DFT results

## clean Si(100)-p(2×2) with buckled dimers, one impact of a neutral 75 eV Ar atom, incidence along the surface normal, lateral distance 1.79 Å to an Si atom at the top and 0.84 Å to an Si atom 1.4 Å below the top, slab temperature 0 K
r2SCAN results
remark: not checked against measurements; the slab is thin for this impact; not converged with the k-mesh; one trajectory, not a mean
lasting energy change (of the relaxed slab and whatever left it, at rest, over the untouched slab and the free projectile): 12.78 eV